Calculated properties

[r²SCAN] Ag3ZnF6 (P21/c): me* = 34.00 m0